DFT results

With HSE06, we obtain for neutral interstitial oxygen in tetragonal ordered ScHf0.5Zr2Ti0.5 in P4/mmm, #123 (supercell of 32 atoms) a density of states N(E) averaged over approximately EF ± 0.4 eV of 0.990 states/eV per atom.